First-principles data

Crystal & Space group & System & lab value & Theory & Remark & Result \\
\hline
B82-Zr₂Al & P6₃/mmc & - & a = 4.882, c = 5.918 Å (C7); Zr2Al (phase not stated): density 5.654 g/cm³ (X-ray density) & DFT-PBEsol & - & unit-cell edge length a 4.856 angstrom; c lattice constant 5.853 angstrom; ρ_calc 5.819 g/cc; average nearest-neighbor distance 2.845 angstrom; smallest interatomic separation 2.804 angstrom \\
hafnium oxide (HfO₂) & - & (100) thin film, slab thickness of about 9 Å & - & DFT (LDA) & - & ionization potential (IP) 5.34 eV \\
HfZr4N5 & Immm & (010) surface, 6.8 Å film & - & vdW-DF & doubtful: it includes the strain energy of another functional's geometry & γ_surf 1.41 J/m² \\
W2MoGe2Si4 & Fmm2 & V substituting for W (next to 2 Ge and 8 Si), 1 in 6 & - & DFT-PBEsol & - & D(E) averaged from about 0.4 eV below to about 0.4 eV above E_F 0.229 states/eV per atom \\
CdMn3Te4 & P-3m1 & (10-10) surface, 3.7 Å film & - & DFT-r2SCAN & not the ground state; doubtful: it includes the strain energy of another functional's geometry & γ_surf 0.46 J/m² \\
tin monoxide (SnO) & - & substitutional In impurity at the Sn site in a sheet, dopant: In, 5.56% & - & DFT-PBEsol & doubtful & D(E) averaged from about 0.4 eV below to about 0.4 eV above E_F 0.087 states/eV per atom \\
TaNbO₄ & Pmmm & - & - & LAK & - & D(E) averaged from about 0.4 eV below to about 0.4 eV above E_F 0.374 states/eV per atom \\
(110)-oriented B1 sodium bromide surface & - & thickness t = 16.7 Å & bulk NaBr (rock-salt, Fm-3m): band gap 7.5 eV (approximate) & HSE06@PBE & - & calculated min. direct gap 4.818 eV \\
Si₂GeO₆ & C2 & - & - & rigid-ion Morse (force field) & - & mixing energy relative to GeO₂ and SiO₂ in the P3221 structure 7.774 meV atom⁻¹ \\
(001)-oriented NbIrSi surface & Pnma & thickness t = 7.3 Å & - & DFT (LDA) & doubtful: it includes the strain energy of another functional's geometry & γ_surf 3.33 J/m² \\
tetragonal lanthanum dicarbide & - & substitutional N impurity at the C site, 1 of 16 replaced & - & DFT-r2SCAN & - & D(E) averaged from about 0.4 eV below to about 0.4 eV above E_F 0.324 states/eV per atom \\
Sn3Si2GeO12 & P2 & - & - & MACE-MPA-0 (machine-learned potential) & - & G_VRH 19.49 GPa; Young's modulus (Voigt–Reuss–Hill average) 48.58 GPa; maximum zone-centre vibrational frequency of the computational cell 940.4 1/cm; Poisson's ratio (Hill) 0.246; longitudinal wave speed c_L in a polycrystal 3.725 km s⁻¹; transverse wave speed c_T in a polycrystalline solid 2.162 km s⁻¹ \\
(10-10)-oriented w-boron nitride surface & - & thickness t = 4.4 Å & - & optB88-vdW & doubtful: it includes the strain energy of another functional's geometry & γ_surf 0.61 J/m² \\
Li₃LaPSb & P3m1 & - & - & DFT-PBE & - & unit-cell edge length a 4.448 angstrom; c lattice constant 7.195 angstrom; ρ_calc 4.210 g/cc; average nearest-neighbor distance 2.724 angstrom; smallest interatomic separation 2.625 angstrom \\
(010)-oriented Al₃PAsSb surface & Cm & thickness t = 6.1 Å & - & HSE06@PBE & - & electron affinity (EA) 4.90 eV \\
Mg₃ZnGe₂Si₂N₈ & P1 & - & - & PET-MAD-S 1.6+D3(BJ) (machine-learned potential) & - & enthalpy of formation -1.04 eV/atom \\
WTeMo₂O₁₂ & Cm & - & - & WC & doubtful: it includes the strain energy of another functional's geometry & enthalpy of formation -1.73 eV/atom \\
akimotoite (MgSiO3) & R-3 & (0001) surface, 4.6 Å film & - & DFT-PBE & - & ionization potential (IP) 4.47 eV \\
In₃AlN₄ & Pm & - & - & DFT-PBE & - & K_0 136 GPa \\
ScTiAl₂O₆ & R3 & - & - & MACE-MPA-0 (machine-learned potential) & - & enthalpy of formation -3.19 eV/atom \\
Hf₂SSe₂Te & - & substitutional Nb impurity at the Hf site (next to 2 S, 2 Se and 2 Te) in a sheet, dopant: Nb, 12.5% & - & DFT-PBEsol & - & D(E) averaged from about 0.4 eV below to about 0.4 eV above E_F 0.302 states/eV per atom \\
Si7Ge6Sn & Cm & B substituting for Si (site 6 of 7), 1 in 21 & - & DFT-r2SCAN & doubtful: it includes the strain energy of another functional's geometry & substitution energy 0.93 eV \\
In₂Ga₄P₃As₃ & P3m1 & substitutional Mg impurity at the In site (next to 4 As), 1 of 6 replaced & - & DFT-PBE & - & unit-cell edge length a 4.031 angstrom; c lattice constant 20.36 angstrom; average bond length at the dopant site (4 nearest neighbors) 2.543 angstrom; relative change in volume per atom -1.212 % \\
Ga₃AlAs₄ & P3m1 & - & Ga0.75Al0.25As (alloy, F-43m): band gap 1.81 eV (film, 300 K, direct, reflectivity) & DFT-HSE06 & - & calculated largest gap near E_F 1.518 eV; calculated highest occupied to lowest unoccupied eigenvalue gap 1.518 eV \\